ScTi2N3 (Immm, #71), dilute solid solution of tellurium
functional: r²SCAN
remark: it replaces Ti
enthalpy of solution at saturation: 6.51 eV
solute misfit volume: 10.0 Å³ per solute atom

TiCu0.5Ni0.5Si (Pnma, #62), disordered solid solution
functional: r²SCAN
formation energy from the elements: -0.71 eV per atom

BaY2Si2O7F2 (P-1, #2), lanthanum incorporated on the barium sublattice
functional: HSE06
E(+1/0) - E_VBM: 5.65 eV
donor ionization energy (+1/0): 1.28 eV
acceptor ionization energy (0/−1): 6.11 eV
E_CBM - E(0/−1): 0.82 eV
E(−1/−2) - E_VBM: 6.41 eV
E_CBM - E(−1/−2): 0.52 eV

Zn2TeSe (I-42d), N on Te's site, in the growth that favours it most
functional: r2SCAN+rVV10 with HSE06 band edges
E_form at the VBM (q = 0): 2.74 eV
E_form at the VBM (q = -1): 2.80 eV

LiHF2(11-20) (R-3m, #166), terminated by LiHF2 over LiHF2, from the bulk band edges
functional: HSE06
EA: -0.21 eV

Li5TaO5 (C2/m, #12), carbon incorporated on the oxygen sublattice, Wyckoff position 2d (0, 0.5, 0.5)
functional: r2SCAN with HSE06 band edges
remark: further charges may be stable
E(−1/−2) - E_VBM: 3.20 eV
E_CBM - E(−1/−2): 2.16 eV

Ba2CaUO6 (C2/m, #12), vanadium incorporated on the uranium sublattice
functional: r2SCAN with HSE06 band edges
N_unpaired (q = +2): 1
N_unpaired (q = +1): 0.00
N_unpaired (q = -1): 0.00

2H-MoS2 (P6_3/mmc, #194), complex formed by chlorine incorporated on the sulfur sublattice and carbon incorporated on the sulfur sublattice
functional: HSE06
complex binding energy for Fermi level at the valence band maximum (> 0 is attractive): 0.10 eV
complex binding energy for Fermi level in the middle of the gap (> 0 is attractive): 0.66 eV
complex binding energy for Fermi level at the conduction band minimum (> 0 is attractive): 0.80 eV
complex binding energy for neutral defects (> 0 is attractive): 0.92 eV

Fe10O11(101) (P-1, #2), terminated by O over Fe
functional: r2SCAN+U
offset of the empty surface band minimum below the bulk CBM: 0.23 eV
mean of the two principal surface stresses (tension positive): 2.4 N/m

NbPtGe (Pnma), (100) surface, ending in Nb over Pt
functional: r²SCAN
mean of the two principal surface stresses (tension positive): -3.8 N/m

Y4.5Zr1.5FeSb2 (P-62m), random alloy
functional: r2SCAN+rVV10
alloy formation energy relative to the end members: 38.4 meV/atom
ΔH_mix/[x(1 − x)]: 0.308 eV per shared site
total spin moment per atom: 0.00 μB/atom
D_calc: 6.03 g/cm³
unit-cell volume increase over the Vegard value: -0.1 %

Ag2CdSnSe3S (Cm, #8), selenium vacancy defect, Wyckoff position 2a at (0.63, 0, 0.23), chemical potentials most favourable to the defect
functional: r2SCAN+rVV10 with HSE06 band edges
remark: further charges may be stable
E_form (EF at midgap): 1.69 eV

pyrite-type RuS2(110), terminated by S over Ru2S2, from the bulk band edges
functional: HSE06
EA: 4.37 eV

Sr4BiI5 (C2/m), O on Bi's site
functional: HSE06
E(+1/0) - E_VBM: 0.88 eV
donor ionization energy (+1/0): 1.10 eV
acceptor ionization energy (0/−1): 1.81 eV
E_CBM - E(0/−1): 0.17 eV

Ag2NiRhO4 (P2/m)
functional: r²SCAN
Ni–O nearest-neighbor distance: 1.98 Å
Rh–O nearest-neighbor distance: 2.01 Å
Ag–O nearest-neighbor distance: 2.07 Å

Y4Ga2O9 (P21/c), Y vacancy, site 4e at 0.41 0.63 0.06
functional: r2SCAN with HSE06 band edges
remark: further charges may be stable
N_unpaired (q = +3): 0.00
N_unpaired (q = +2): 1
N_unpaired (q = +1): 0.00
N_unpaired (q = -2): 1
N_unpaired (q = -3): 0.00